Compound & Space group & Case & Theory & Remark & Surface energy [J/m2] \\
\hline
La2PtSe & P63/mmc & (11-20) surface, 10.3 Å film & vdW-DF2 & doubtful: it includes the strain energy of another functional's geometry & 0.87 \\
Y$_2$RuNi(1 1 0) surface & Fm$\bar{3}$m & 9.5 Å slab & r2SCAN+rVV10 & - & 1.66 \\